Y5Cd2Bi (I4/mcm, tetragonal) by r2SCAN → spin polarisation of the current, negative for the minority spin 0.00 %, lowest plasma frequency of any direction 1.62 eV, highest plasma frequency of any direction 1.76 eV, resistivity times mean free path 43.2 10⁻¹⁶ Ω m², resistivity times mean free path, along the best axis 38.0 10⁻¹⁶ Ω m², resistivity times mean free path, along the worst axis 46.3 10⁻¹⁶ Ω m²
Ge3Te4 (R-3m) by r2SCAN → spin polarisation of the current, negative for the minority spin 0.00 %, lowest plasma frequency of any direction 3.96 eV, highest plasma frequency of any direction 4.41 eV, resistivity times mean free path 16.6 10⁻¹⁶ Ω m², resistivity times mean free path, along the best axis 16.5 10⁻¹⁶ Ω m², resistivity times mean free path, along the worst axis 16.9 10⁻¹⁶ Ω m²